Computed values

With DFT (r2SCAN), we obtain for V<sub>6</sub>PtGa (Pm-3) a reflectance (450 nm) of 61 %, a reflectance (550 nm) of 65 %, a reflectance (633 nm) of 66 % and a reflectance (650 nm) of 66 %.

With DFT (r2SCAN), we obtain for La<sub>2</sub>Au<sub>3</sub>Sn (Pmm2) a reflectance (450 nm) of 43 %, a reflectance (550 nm) of 47 %, a reflectance (633 nm) of 49 % and a reflectance (650 nm) of 49 %.

Calculations on Pd<sub>7</sub>Cu<sub>4</sub>Ga (P-3m1) with DFT (r2SCAN) yield a reflectance (450 nm) of 54 %, a reflectance (550 nm) of 61 %, a reflectance (633 nm) of 65 % and a reflectance (650 nm) of 65 %.

With DFT (r2SCAN), we obtain for TiVAl<sub>2</sub> (I4/mmm) a reflectance (450 nm) of 54 %, a reflectance (550 nm) of 53 %, a reflectance (633 nm) of 52 % and a reflectance (650 nm) of 53 %.

With DFT (r2SCAN), we obtain for Nb<sub>4</sub>GaC<sub>2</sub>N (P-6m2) a reflectance (450 nm) of 49 %, a reflectance (550 nm) of 51 %, a reflectance (633 nm) of 50 % and a reflectance (650 nm) of 50 %.

Calculations on Pd<sub>3</sub>Cu<sub>2</sub>Au<sub>4</sub> (C2/m) with DFT (r2SCAN) yield a reflectance (450 nm) of 53 %, a reflectance (550 nm) of 58 %, a reflectance (633 nm) of 62 % and a reflectance (650 nm) of 63 %.

Calculations on ScNi<sub>2</sub>Sb<sub>2</sub> (P4/nmm) with DFT (r2SCAN) yield a reflectance (450 nm) of 43 %, a reflectance (550 nm) of 50 %, a reflectance (633 nm) of 53 % and a reflectance (650 nm) of 53 %.

Calculations on RaCe<sub>2</sub>Mn<sub>2</sub>O<sub>7</sub> (I4/mmm) with r2SCAN+U yield a reflectance (450 nm) of 10 %, a reflectance (550 nm) of 9 %, a reflectance (633 nm) of 11 % and a reflectance (650 nm) of 14 %.